First-principles data

According to HSE06, the (11-20) facet of thallium cadmium chromium chloride (TlCdCrCl<sub>6</sub>) (P312, trigonal) (6.5 Å film) has an electron affinity of 4.99 eV. According to HSEsol, the Sn<sub>2</sub>Ge<sub>3</sub>S<sub>2</sub>Se<sub>3</sub>(010) surface (Cm, monoclinic) (5.9 Å film) has an electron affinity of 4.01 eV. According to HISS+SOC, a (010) film of Li2PbO3 (about 14 Å thick) has an electron affinity of 3.70 eV. According to r2SCAN+D3(BJ), the (001) facet of strontium tin fluoride (SrSnF<sub>6</sub>) (Fm-3m, cubic) (13.1 Å film) has an electron affinity of 3.24 eV. At the LDA level, a neutral phosphorus vacancy in a sheet of CaPS<sub>3</sub> (40-atom cell) (remark: doubtful) shows an electron affinity of 4.35 eV. At the HISS+SOC level, the HgZn<sub>4</sub>STe<sub>4</sub>(11-20) surface (R3m, rhombohedral) (6.4 Å film) shows an electron affinity of 3.39 eV. According to N12-SX, the (100) facet of potassium lithium fluoride (KLi<sub>2</sub>F<sub>3</sub>) (I4/mmm, tetragonal) (3.8 Å film) has an electron affinity of 1.03 eV. At the PBEsol level, the (110) surface of BaSrCrO4 (P21/m) (8.0 Å film) shows an electron affinity of 1.55 eV. At the HSE06+D3(BJ) level, a 2D sheet of YbOBr (P4/nmm, tetragonal) (1 layer) (remark: 4f levels left out) shows an electron affinity of 2.15 eV. According to SCAN+rVV10, the (010) surface of CaBiO2Cl (P21/m) (10.2 Å film) has an electron affinity of 2.36 eV. According to PBEsol, the (10-10) surface of BaPdO3 (P63mc) (4.9 Å film) has an electron affinity of 2.28 eV. According to r2SCAN, the (010) facet of thallium nickel oxide (TlNi<sub>3</sub>O<sub>6</sub>) (C2/m, monoclinic) (16.9 Å film) has an electron affinity of 5.55 eV.